Calculated properties

Sr₂CdSb₂ (Cmc2₁) was studied in hybrid DFT (HSE06), where its formation energy per atom equals -0.97 eV per atom.

Within DFT (PBEsol), TaRh (R-3m) is found to have a formation energy per atom of -0.20 eV per atom.

Within vdW-DF-C09, TiAg₂Al₄ (R3̄m) (remark: doubtful: it includes the strain energy of another functional's geometry) is found to have a formation energy per atom of -0.12 eV per atom.

WMo₂TaO₈ (P2/m) was studied in DFT (LDA) (remark: doubtful: it includes the strain energy of another functional's geometry), where its formation energy per atom equals -2.50 eV per atom.

Within DFT (PBEsol), LuSbO₄ (I4₁/amd) is found to have a formation energy per atom of -2.26 eV per atom.

Within DFT (PBEsol), Al₂NbB₄ (Immm) is found to have a formation energy per atom of -0.28 eV per atom.

Within MACE-MPA-0 (machine-learned potential), Ca₃SeO₆ (R3̄) is found to have a formation energy per atom of -2.30 eV per atom.

HfZrN₂ (Pmmn) was studied in DFT (PBEsol), where its formation energy per atom equals -1.98 eV per atom.

Hf₂PtNiSi₄ (Pm) was studied in revTPSS (remark: doubtful: it includes the strain energy of another functional's geometry), where its formation energy per atom equals -0.70 eV per atom.

MgSn₅Se₆ (C2/m) was studied in hybrid DFT (HSE06), where its formation energy per atom equals -0.54 eV per atom.

Within WC, RbYIn₂Cl₆ (R3) (remark: doubtful: it includes the strain energy of another functional's geometry) is found to have a formation energy per atom of -1.66 eV per atom.

Pb₃Zn₂Te₅ (R3̄m) was studied in PET-OMat-S (machine-learned potential), where its formation energy per atom equals -0.28 eV per atom.